First-principles data

| Formula | Case | Method | Remark | Net Bader charge per area of the O [e/nm²] |
|---|---|---|---|---|
| Mo-terminated A15 Mo3Si(001) / 2.8 O atoms per nm² / Mo2Si-terminated A15 Mo3Si(001) junction | stack order bottom → top, close-packed rows ∥ | r2SCAN meta-GGA | an idealized interface | -3.7 |
| the Ti-terminated C49 TiSi2(010) / 3.2 O atoms per nm² / Si2-terminated C49 TiSi2(010) junction | listed from the bottom up, close-packed rows parallel | r2SCAN meta-GGA | an idealized interface | -4.6 |
| MnP-type NiSi(010) with 3.5 O/nm² at its interface with another MnP-type NiSi(010) | stack order bottom → top, close-packed rows ∥ | r2SCAN meta-GGA | an idealized interface; a lower structure may exist | -6.0 |
| the hcp Ru(0001) / 45.6 O atoms per nm² / hcp Ru(0001) junction | listed from the bottom up, close-packed rows parallel | r2SCAN meta-GGA | an idealized interface; a lower structure may exist | -43.0 |